Calculated properties

Within RPBE on r2SCAN+rVV10 geometries, one Cd atom on free-standing monolayer 1H-WSe2 with one W vacancy (remark: the same calculation in r2SCAN+rVV10 missed its lab check) is found to have a binding energy (at its deepest site, against the free atom, positive if bound) of 0.72 eV and an energy relative to an adatom on the pristine sheet (at its deepest site) of -0.87 eV.
The reaction [C6H5N]H* + HfCl4 → [C6H5N]HfCl3* + HCl at a full inhibitor layer of aniline (bound by aniline + OH* → C6H6N* + H2O; 3.6 per nm²) on (0001) surface of wurtzite CoO bearing 5.7 bridging OH groups per square nanometre, representing cobalt native oxide (1.40 nm² cell) was studied in r2SCAN+rVV10 (remark: not checked against measurements; from a constrained structure, not a true saddle; the products lie above the transition state), where its transition-state energy (relative to the separated reactants) equals 1.06 eV.
Within B2GP-PLYP-D3(BJ)//ωB97X-D3(BJ), the gas-phase ion-pair formation e⁻ + Me-amd → CH3NC(CH3)NCH2⁺ + H⁻ + e⁻ (parent molecule: the neutral radical of the N,N'-dimethylacetamidinato ligand) (remark: not checked against measurements) is found to have a thermochemical threshold energy at 0 K of 9.44 eV.
Within DFT-HSE06, Al migration by the interstitial mechanism in cubic Y2O3 (Ia-3) (path: the lowest for long-range travel, charge +3) (remark: not checked against measurements) is found to have a migration barrier of 2.03 eV, a migration volume (positive if pressure raises the barrier) of -4.7 Å³, a slope of the migration barrier with tensile biaxial strain in the (001) plane (minimum over orientations) of -13 meV/%, a slope of the migration barrier with tensile biaxial strain in the (001) plane (maximum over orientations) of 83 meV/%, a slope of the migration barrier with tensile strain under uniaxial stress along [110] (minimum over orientations) of -45 meV/% and a slope of the migration barrier with tensile strain under uniaxial stress along [110] (maximum over orientations) of 90 meV/%.
A Hf atom (bonded to 7 O at 1.98 to 2.62 Å; 3.5 Å into the amorphous HfO2 from the electrode's outer plane) in a stack of amorphous HfO2 film with TaN(001) top and bottom electrodes was studied in r2SCAN ΔSCF (remark: atoms' shifts narrowly missed their lab check; one small model of the interface; a final state screened by an electron from the metal, up to 1 eV under the poorly screened one; the oxide's binding energies are probably too high), where its difference of the Hf 4f binding energy from that of gaseous HfF4 (the solid's counted from the Fermi level, and the gas's from the vacuum level) equals -7.93 eV.
Within rev-vdW-DF2//r2SCAN+rVV10, initially clean rutile TiO2(110) with 2.6 adsorbed HBr molecules per nm² (1.15 nm² cell) (remark: sensitive to the slab's thickness) is found to have a shift of the vacuum level from the unmodified surface (against the potential deep in the slab) of 0.38 eV.
the gas-phase dissociation TaCl4(OEt) → TaCl3(OEt) + Cl was studied in B2GP-PLYP-D3(BJ)//ωB97X-D3(BJ) (remark: not checked against measurements), where its bond dissociation energy at 0 K equals 4.01 eV.
The band of the scissor of CH2 bonded to two C (mixed with the antisymmetric deformation of CH3 bonded to C; one mode per cell) at the reacting site after the step O-H* + Si(nPr)Cl3 → O-Si(nPr)Cl2* + HCl on (101) surface of α-cristobalite SiO2 with 4.9 Q³ silanols/nm² (1.6 nm² cell) was studied in DFT-PBEsol (remark: not checked against measurements; the product may have lower forms; rough, from few k-points), where its infrared intensity (per cell, summed over both in-plane directions) equals 6.6 km/mol.
Within rev-vdW-DF2, wurtzite ZnO (P63mc, no. 186) (remark: has imaginary modes) is found to have an energy of a F-43m structure above this one of 0.006 eV/atom.
Within harmonic transition-state theory on r2SCAN+rVV10//rev-vdW-DF2, dissociation of surface-bound cyclo[CH(SiI3)CHCHCHCH] into cyclo[CH(SiI2)CHCHCHCH]* and I* on TaSi2(10-12) terminated by Si (remark: the same calculation in rev-vdW-DF2 missed its lab check on barriers; the surface itself rearranges) is found to have a log10 of the backward rate constant in s⁻¹ (300 °C, per site at unit coverages) of -10.0.
Within DFT-PBEsol, anatase TiO2 with 1 Sr for Ti and 2 Ta for Ti in 8 formula units (lowest arrangement found, stress-free, space group P1, the ideal anatase cell's axes a ≤ b) (remark: the same calculation in r2SCAN+rVV10 missed its lab check; the cell is polar, so this may be a frozen ferroelectric's response) is found to have a soft-mode frequency along a of 234 cm-1, a soft-mode frequency along b of 93 cm-1, a soft-mode frequency along c of 253 cm-1, a soft-mode share of the ionic permittivity along a of 0.13, a soft-mode share of the ionic permittivity along b of 0.17 and a soft-mode share of the ionic permittivity along c of 0.14.
Within B2GP-PLYP-D3(BJ)//ωB97X-D3(BJ), the gas-phase dissociation Ir(CO)(CNMe) → Ir(CO) + CNMe (CNMe: methyl isocyanide) (remark: not checked against measurements) is found to have a bond dissociation energy at 0 K of 2.44 eV.
A Ti atom (bonded to 1 O at 2.00 Å and 5 N at 2.03 to 2.22 Å; in the electrode's outer plane) in a stack of m-HfO2(010) with TiN(001) top and bottom electrodes and 3.7 additional O atoms per nm² was studied in DFT-r2SCAN (remark: one small model of the interface), where its Bader charge of Ti (ground state) equals 2.02 e.
An O atom (of a hydroxyl; neighbours Ga at 1.96 Å (which has 5 O), In at 2.37 Å (5 O), In at 2.40 Å (6 O); H at 0.976 Å; 0.98 Å from the defect) at interstitial H (charge +1; as a hydroxyl; nearest metals Ga at 2.4 Å, In at 2.6 Å, In at 2.7 Å, In at 3.0 Å and Ga at 3.3 Å) in a-In–Ga–Zn–O with cation ratio In:Ga:Zn = 2:2:1 was studied in LAK on r2SCAN geometries (remark: such values missed their lab check; a learned potential made the glass; includes a lasting rearrangement of the glass), where its quadrupole coupling C_Q of ¹⁷O equals 5.55 MHz and its field-gradient asymmetry η equals 0.86.
the reaction Rh(CH2CHCH2)2(CH2CHCH)* → Rh(CH2CHCH2)2* + CH2CHCH* on Al/Rh-terminated RhAl(110) was studied in rev-vdW-DF2, where its Rh-C distance in the transition state (breaking bond) equals 2.98 Å, its magnitude of the transition state's imaginary frequency (rigid slab) equals 44 cm-1, its net Bader charge on the adsorbate in the transition state equals -2.27 e and its zero-point correction to the forward barrier equals -0.08 eV.
Within DD-r2SCAN, Sb at the N position in wurtzite GaN (P63mc, no. 186) (net spin 1 μB at charge +1 and 0 μB at charge 0) (remark: from an extrapolated curve; such barriers missed their lab check, and real ones can be far lower) is found to have a classical capture barrier from the configuration-coordinate curves (hole capture at charge 0) of 0.30 eV.
Within DFT-HSE06, Fe on Si's site in β-Si3N4 (P63/m) (charge -2, spin 2, about Cs symmetry, nucleus: Si with 4 N at 1.65 to 1.75 Å, 2.99 Å from the atom with the most spin) (remark: the isotropic part lacks core polarization) is found to have an isotropic ²⁹Si hyperfine coupling a of -0.40 MHz and an axial ²⁹Si hyperfine coupling b (A∥ = a + 2b) of -0.55 MHz.
the ruthenium (0001) surface was studied in DFT-PBEsol, where its work function equals 5.18 eV.
the gas-phase dissociation ZrCl3(SMe) → ZrCl2(SMe) + Cl was studied in ωB97M-V//ωB97X-D3(BJ) (remark: not checked against measurements), where its bond dissociation energy at 0 K equals 4.97 eV.
Within harmonic transition-state theory on rev-vdW-DF2, the elementary step CCHCHCHCCH2CH2CO* + * → CCHCHCHCCHCH2CO* + H* on Rh(111) (remark: this method missed its lab check on barriers) is found to have a log10 of the forward rate constant in s⁻¹ (200 °C) of 7.6, a log10 of the forward rate constant in s⁻¹ (300 °C) of 8.6, a log10 of the forward rate constant in s⁻¹ (400 °C) of 9.3 and a log10 of the backward rate constant in s⁻¹ (300 °C, per site at unit coverages) of 6.4.
A W atom (bonded to 5 Cl, and to Al of the surface) of intact adsorbed WCl5 on bare RuAl(110) (coverage 1.00 per nm²) was studied in RPBE ΔSCF on r2SCAN+rVV10 geometries (remark: not checked against measurements; at best metastable, as a reacted form is lower; about the mean of a spin-split line; less sure for a transition metal in a compound), where its core-level W 4f7/2 binding-energy shift (relative to W bonded to 6 F in gaseous WF6, after adding the adsorbate-free surface's work function) equals -8.47 eV.
Sn on Hf's site next to interstitial O in monoclinic HfO2 (P21/c) (charge 0, at a 3-fold site of O, C1 symmetry) was studied in RPBE at r2SCAN's lattice, where its bond length O-O (at the defect) equals 1.498 Å.
Within r2SCAN-D4//ωB97X-D3(BJ), the gas-phase reaction RuCp2 + Si(NH2)4 → Ru(NH2)Cp + Si(NH2)3(cyclo[CHCHCHCHCH]) (second reactant: a molecular model of an amino group; surface modeled: silicon nitride) (remark: not checked against measurements; another of the model's groups binds in the highest saddle, which may lie too low) is found to have a transition-state enthalpy at 298 K (relative to the separated reactants, singlet path, step 1 of 2) of 216.4 kJ/mol.
Within DFT-r2SCAN, an O atom (bonded to 1 In and 3 Zn; 3.72 Å from the defect) at interstitial H (charge +1; as a hydroxyl; nearest metals Zn at 2.5 Å, Zn at 2.5 Å, Zn at 2.6 Å, Zn at 2.6 Å and Zn at 2.6 Å) in amorphous oxide of In and Zn in the atomic ratio 1:3 (remark: such values missed their lab check; a learned potential made the glass; includes a lasting rearrangement of the glass) is found to have a quadrupole coupling C_Q of ¹⁷O of -3.44 MHz and a field-gradient asymmetry η of 0.28.